Task: estimate the time-dependent LDA result for orthorhombic BaCl2.
Answer: main peak of electron energy loss by TDDFT 24.2 eV

Q: What does time-dependent LDA give for orthorhombic Pt2B (space group Pnnm, no. 58)?
A: The main peak of electron energy loss by TDDFT is 30.5 eV.

Task: estimate the time-dependent LDA result for orthorhombic MgS2 (space group Pnnm, no. 58).
Answer: main peak of electron energy loss by TDDFT 19.0 eV

Task: estimate the time-dependent LDA result for trigonal RhRu2TcB6 (space group P3m1, no. 156).
Answer: main peak of electron energy loss by TDDFT 27.5 eV

Task: estimate the time-dependent r²SCAN result for tetragonal PbLi2SiS4 (space group I-42m, no. 121).
Answer: main peak of electron energy loss by TDDFT 17.6 eV

Q: What does time-dependent LDA give for GaAlO3 (space group R-3)?
A: The main peak of electron energy loss by TDDFT is 24.6 eV.

Task: estimate the time-dependent LDA result for cubic LaNaCs2Br6.
Answer: main peak of electron energy loss by TDDFT 20.5 eV

Task: estimate the time-dependent r²SCAN result for tetragonal Be3PtIr5 (space group I4mm, no. 107).
Answer: main peak of electron energy loss by TDDFT 30.2 eV

Q: What does time-dependent LDA give for Cr2N (space group P-31m)?
A: The main peak of electron energy loss by TDDFT is 25.1 eV.

Q: What does time-dependent LDA give for rhombohedral Ti4HfN5 (space group R-3m, no. 166)?
A: The main peak of electron energy loss by TDDFT is 24.1 eV.

Q: What does time-dependent LDA give for rhombohedral Ti2CN (space group R-3m, no. 166)?
A: The main peak of electron energy loss by TDDFT is 24.2 eV.

Q: What does time-dependent LDA give for ReOsB4 (space group P-6m2)?
A: The main peak of electron energy loss by TDDFT is 28.3 eV.

Task: estimate the time-dependent r²SCAN result for Os2Pt (space group R-3m).
Answer: main peak of electron energy loss by TDDFT 32.8 eV

Q: What does time-dependent LDA give for trigonal UCs2Cl6 (space group P-3m1, no. 164)?
A: The main peak of electron energy loss by TDDFT is 22.6 eV.

Q: What does time-dependent r²SCAN give for trigonal Os4B4H (space group P-3m1, no. 164)?
A: The main peak of electron energy loss by TDDFT is 29.3 eV.

Task: estimate the time-dependent LDA result for monoclinic AlCsS2 (space group C2/c, no. 15).
Answer: main peak of electron energy loss by TDDFT 20.1 eV

Q: What does time-dependent LDA give for trigonal Os5Re4Zr3 (space group P3m1, no. 156)?
A: The main peak of electron energy loss by TDDFT is 24.5 eV.

Task: estimate the time-dependent LDA result for URh6Si4 (space group P-6m2).
Answer: main peak of electron energy loss by TDDFT 25.2 eV

Q: What does time-dependent LDA give for tetragonal ZnZr2 (space group I4/mmm, no. 139)?
A: The main peak of electron energy loss by TDDFT is 15.9 eV.

Q: What does time-dependent LDA give for hexagonal MgRbCl3 (space group P6_3/mmc, no. 194)?
A: The main peak of electron energy loss by TDDFT is 21.9 eV.

Q: What does time-dependent LDA give for trigonal Ru2WB5 (space group P3m1, no. 156)?
A: The main peak of electron energy loss by TDDFT is 27.0 eV.

Task: estimate the time-dependent LDA result for orthorhombic AlHS2 (space group Pmn2_1, no. 31).
Answer: main peak of electron energy loss by TDDFT 19.3 eV

Q: What does time-dependent LDA give for WTc4 (space group I4/m)?
A: The main peak of electron energy loss by TDDFT is 27.3 eV.

Q: What does time-dependent LDA give for hexagonal NpHS (space group P-6m2, no. 187)?
A: The main peak of electron energy loss by TDDFT is 18.4 eV.

Task: estimate the time-dependent LDA result for PbCl2-type EuCl2.
Answer: main peak of electron energy loss by TDDFT 27.8 eV

Q: What does time-dependent r²SCAN give for orthorhombic ReYB4 (space group Pbam, no. 55)?
A: The main peak of electron energy loss by TDDFT is 21.8 eV.

Q: What does time-dependent r²SCAN give for tetragonal IrCr (space group P4/mmm, no. 123)?
A: The main peak of electron energy loss by TDDFT is 29.0 eV.

Q: What does time-dependent LDA give for trigonal PtIrB (space group P-3m1, no. 164)?
A: The main peak of electron energy loss by TDDFT is 31.4 eV.

Task: estimate the time-dependent LDA result for tetragonal Al2W9Si (space group P4_2/mmc, no. 131).
Answer: main peak of electron energy loss by TDDFT 23.7 eV

Task: estimate the time-dependent LDA result for cubic LaKCs2Cl6 (space group Fm-3m, no. 225).
Answer: main peak of electron energy loss by TDDFT 22.5 eV

Q: What does time-dependent LDA give for cotunnite-type SnCl2 (space group Pnma, no. 62)?
A: The main peak of electron energy loss by TDDFT is 17.1 eV.

Task: estimate the time-dependent r²SCAN result for cubic AlBeIr2 (space group Fm-3m, no. 225).
Answer: main peak of electron energy loss by TDDFT 25.7 eV